Computed values

* LaZrPd2 (space group P4/mmm): r²SCAN-L density of states N(E) averaged over approximately EF ± 0.2 eV 0.936 states/eV per atom, Fermi velocity averaged over the Fermi surface 3.784 10⁵ m/s
* intermetallic SrLa₅In₄(110) slab (space group No. 123), 11.0-Å-thick slab: optPBE-vdW density of states N(E) averaged over approximately EF ± 0.2 eV 1.244 states/eV per atom
* intermetallic Sc₅Ru₄In(101) slab (space group No. 123), 9.4-Å-thick slab: r2SCAN meta-GGA density of states N(E) averaged over approximately EF ± 0.2 eV 0.763 states/eV per atom
* Ni3Sn-type UPt₃(101̄0) slab, 9.8-Å-thick slab: MVS density of states N(E) averaged over approximately EF ± 0.2 eV 0.622 states/eV per atom, spin polarization P close to the Fermi level 24.01 %, maximum local spin moment 2.422 Bohr magnetons
* Zr₄CN₃(110) slab (space group No. 123), 11.5-Å-thick slab: r2SCAN meta-GGA density of states N(E) averaged over approximately EF ± 0.2 eV 0.349 states/eV per atom
* zirconium iridium phosphide (ZrIrP) (space group No. 62), (100) surface plane, 16.2-Å-thick slab: GGA-PBEsol density of states N(E) averaged over approximately EF ± 0.2 eV 0.330 states/eV per atom
* LaTaSi3 (space group P63/mmc), (11-20) surface, 12.4 Å film: r²SCAN+SOC density of states N(E) averaged over approximately EF ± 0.2 eV 0.558 states/eV per atom
* PtAu4Ag (space group Cmc21), (110) surface, 8.4 Å film: r2SCAN meta-GGA (remark: doubtful) density of states N(E) averaged over approximately EF ± 0.2 eV 0.432 states/eV per atom
* intermetallic Ag₇Cu₂(100) slab (space group No. 12), 8.6-Å-thick slab: DFT-LDA density of states N(E) averaged over approximately EF ± 0.2 eV 0.278 states/eV per atom
* hafnium palladium antimonide (HfPdSb) (space group No. 62), (010) surface plane, 8.7-Å-thick slab: MS-PBEl density of states N(E) averaged over approximately EF ± 0.2 eV 0.611 states/eV per atom
* calcium copper arsenide (CaCu₂As₂) (space group No. 129), (100) surface plane, 6.2-Å-thick slab: GGA-PBEsol density of states N(E) averaged over approximately EF ± 0.2 eV 0.528 states/eV per atom
* intermetallic Mg₃Pd(112̄0) slab (space group No. 194), 6.9-Å-thick slab: HSE06 hybrid DFT density of states N(E) averaged over approximately EF ± 0.2 eV 0.393 states/eV per atom